First-principles data

Y2MoO4(SeO3)2 (P-1) by r²SCAN -> modulus of rigidity 43.8 GPa, Young's modulus 111 GPa, negative ratio of transverse to axial strain 0.27, density 4.86 g/cm3, bulk modulus −V(∂P/∂V) 80.5 GPa, A^U 0.61
W₂Rh₂Pt (#15) by r²SCAN -> unscreened Drude plasma energy 3.60 eV, minimum unscreened ħω_p over polarizations 3.14 eV, solar absorptance of an opaque sample 36 %, luminous transmittance T_lum for a 10 nm thin film 12 %, bandwidth of hyperbolic dispersion 0.00 eV, interband ε2 averaged over 800–2500 nm 63
C₃₀H₁₈N₆O₄S₁₂ (#2) by r²SCAN+rVV10 -> number of electrons in occupied 2p states per C atom 2.4, mean energy of the filled carbon 2p states measured from the valence band edge -6.53 eV, number of electrons in occupied 1s states per H atom 0.5, mean energy of the filled hydrogen 1s states measured from the valence band edge -7.62 eV, number of electrons in occupied 2p states per O atom 4.6, mean energy of the filled oxygen 2p states measured from the valence band edge -5.15 eV
NpCl₄F (#87) by r²SCAN+rVV10 shifted to the HSE06 gap -> n(0) 1.90, electronic contribution to the dielectric constant 3.63, refractive index at a wavelength of 589 nm 1.99, Δn(λ → ∞) 0.403, birefringence value (Δn) at λ = 589 nm 0.490, Abbe number 12
Rb2Na2P2Se6 (C2/m) by r²SCAN+rVV10 shifted to the HSE06 gap -> refractive index along c* at a wavelength of 589 nm 2.08, na(589 nm) 2.26, index of refraction along b at a wavelength of 589 nm 2.28
LaGa₅ (#139) by r²SCAN -> unscreened Drude plasma energy 3.84 eV, minimum unscreened ħω_p over polarizations 2.02 eV, lowest plasmon energy 13.65 eV, localized surface plasmon resonance quality factor −ε1/ε2 at 633 nm 0.16, solar absorptance of an opaque sample 35 %, luminous transmittance T_lum for a 10 nm thin film 17 %
Zr₄GaC₂S (#187) by r²SCAN -> formation energy from the elements -1.2 eV atom⁻¹
NiPd2Sn6 (P21/c) by r²SCAN -> mean atomic volume 21 Å^3/atom
Sc4SbAsTe2 (P2/m) by r²SCAN -> real dielectric function ε1(633 nm) 6.7, imaginary part of the dielectric function at 633 nm 8.5
stannite Ag₂CdGeSe₄ by r²SCAN+rVV10 -> bulk modulus divided by modulus of rigidity 4.58, longitudinal sound velocity 3.53 km/s, transverse elastic wave velocity vt 1.45 km/s, average elastic wave velocity vm 1.64 km/s, θD 165 K, glass limit of κ_lat 0.41 W/m·K
Li₂PuCl₆ (#136) by r²SCAN+U -> magnetic moment 0.4 μB/atom
Sr₄Ga₃ (#147) by r²SCAN -> C15 2.0 GPa